First-principles data

- tetragonal Ti₃Fe₅ (#123): r²SCAN net magnetization 0.9 μB/atom
- monoclinic Sc₆SbAs₂Se₃ (#12): r²SCAN average Bader volume of Sc 11.5 Å3, average Bader volume of Sb 35.0 Å3, average Bader volume of As 30.4 Å3, average Bader volume of Se 30.3 Å3
- rhombohedral CsBiF₆ (#148): HSE calculated band gap 5.4 eV
- orthorhombic AgF₂ (#64): r2SCAN+rVV10 antiferromagnetic ordering temperature 132 K, magnetic ordering temperature in the mean-field approximation 258 K, Curie–Weiss temperature -284 K, magnon bandwidth 195 meV, maximum magnon velocity v_max 66 km s⁻¹, smallest spin wave velocity 12 km s⁻¹ [expt.: AgF2 (α, Pbca): Néel temperature = 163 K (canted antiferromagnet)]